{"formula": "PF3 adsorbed on Al/Co-terminated CoAl(110)", "xc": "detailed balance with unit sticking on rev-vdW-DF2", "remark": "this method missed its lab check on binding energies", "desorption rate constant at 200 °C, log10(k/s⁻¹)": -3.1, "desorption rate constant at 300 °C, log10(k/s⁻¹)": 0.3, "desorption rate constant at 400 °C, log10(k/s⁻¹)": 2.7}